DFT results

rock-salt AgCl (space group Fm-3m), (001) surface, 21.8 Å film
functional: LDA
ionisation energy: 5.74 eV
experiment: AgCl (Fm-3m): ionisation energy = 6 eV (photoemission threshold)

hexagonal TaVN$_2$ (space group P$\bar{6}$m2, no. 187), (11$\bar{2}$0)-oriented surface, 5.7 Å slab
functional: PET-MAD-S 1.6 (machine-learned potential)
E$_{surf}$: 3.29 J/m2